Calculated properties

We ran r2SCAN on monoclinic Ag4 Ba3 Mg7 (C2/m) and found that its energy of formation is -0.15 eV/atom. We ran r2SCAN on trigonal F8 Ga2 Sn1 (P-3m1) and found that its energy of formation is -2.64 eV/atom.